Computed values

formula	case	theory	remark	calculated mean energy of the second-lowest minority-spin impurity band in the gap above the valence band edge [eV]	calculated lower edge of the second-lowest minority-spin impurity band in the band gap relative to the VBM [eV]	calculated top edge of the second-lowest spin-minority impurity band in the band gap relative to the valence band maximum [eV]	filling of the second-lowest spin-minority impurity band within the gap [%]	Zn site projection of the second-lowest impurity band in the minority-spin gap [%]	weight of the second-lowest minority-spin in-gap impurity band on the atoms neighboring Zn [%]
zinc-blende SiC (3C, F-43m) containing 7.6×10²⁰ Zn atoms/cm³ in place of 1.56% of the Si atoms	periodic dopants in the neutral charge state, lattice vectors of the r2SCAN-relaxed undoped host, spin-orbit effects omitted	DFT (r2SCAN)	not checked against measurements; the valence band edge is ill-defined	0.49	0.39	0.58	4	15	37